With DFT-PBEsol, we obtain for Bi2SO6 (space group Ccce) a bulk modulus of 115 GPa.